Calculated properties

| compound | symmetry | case | theory | result |
|---|---|---|---|---|
| Zn3Al | I4/mmm, tetragonal | neutral antisite Zn on the Al sublattice, 32-atom simulation cell | HSE12s | mean density of states in a window of roughly ±0.4 eV centred on E_F 0.260 states/eV per atom |
| WPt5 | Cmmm, orthorhombic | neutral W vacancy, 36-atom simulation cell | GGA-PBEsol | mean density of states in a window of roughly ±0.4 eV centred on E_F 0.908 states/eV per atom |
| Nb2VCN2 | Pm, monoclinic | P at the C position (site 1 of 2), 1/4 substitution | HSE | mean density of states in a window of roughly ±0.4 eV centred on E_F 0.344 states/eV per atom |
| Ti2Rh5Si | Pbam | Ta substituting for Ti, 25% Ta | MS-PBEl | mean density of states in a window of roughly ±0.4 eV centred on E_F 0.329 states/eV per atom |
| LaZnSi | P63/mmc, hexagonal | In at the Zn position, 1/12 substitution | GGA-PBEsol | mean density of states in a window of roughly ±0.4 eV centred on E_F 0.604 states/eV per atom |
| Hf2ZrTiPd4Ge8 | I4mm | - | vdW-DF2 | mean density of states in a window of roughly ±0.4 eV centred on E_F 0.567 states/eV per atom |
| Zr3MoRh2 | P4/mmm, tetragonal | neutral Mo vacancy, 24-atom simulation cell | GGA-PBEsol | mean density of states in a window of roughly ±0.4 eV centred on E_F 0.776 states/eV per atom |
| BaSr2RuSb2O6 | P3m1, trigonal | - | OFR2 | mean density of states in a window of roughly ±0.4 eV centred on E_F 0.335 states/eV per atom |
| Sr2AgCu3As4 | P-4m2, tetragonal | neutral antisite Ag on the Cu sublattice (4-fold site), 30-atom simulation cell | r2SCAN+D3(BJ) | mean density of states in a window of roughly ±0.4 eV centred on E_F 0.322 states/eV per atom |
| Mn3FeBC3 | Pm, monoclinic | - | GGA-PBEsol | mean density of states in a window of roughly ±0.4 eV centred on E_F 0.612 states/eV per atom; electron spin polarization in an energy window around E_F 4.91 %; Hill-averaged shear modulus G_H 104.0 GPa; Hill-averaged Young's modulus 270.2 GPa; largest normal-mode wavenumber at the simulation cell's Brillouin-zone center 753.9 cm^-1; largest atomic spin magnetic moment 1.785 μB |
| Nb3In | Pm-3n | Re substituting for In, 1 in 8 | r²SCAN | mean density of states in a window of roughly ±0.4 eV centred on E_F 1.101 states/eV per atom |
| Sc6PtCu5 | Cmmm | - | r2SCAN+SOC | mean density of states in a window of roughly ±0.4 eV centred on E_F 0.659 states/eV per atom |